Simulation summary

α-cristobalite SiO2(101) slab bearing 4.9 single silanols (≡Si-OH) per square nanometer of surface, loss peak (mostly the antisymmetric C-H stretch of CH3 bonded to N; the lower in wavenumber of 2 such) in the infrared difference spectrum (after less before, reacting groups only, field normal to the surface, 20 cm-1 line width) of the step O-Hf(NEtMe)(OH)2* + H2O → O-Hf(OH)3* + HNEtMe (earlier: Hf(NEtMe)4 binds at O-H and loses NEtMe as HNEtMe, then H2O replaces the grafted group's NEtMe with OH, releasing HNEtMe (twice)), 1.6 nm² supercell
functional: r2SCAN+rVV10
remark: not checked against measurements; the product may have lower forms
lost infrared intensity, normalised to one cell and quoted for a single line of matching height: 14 km/mol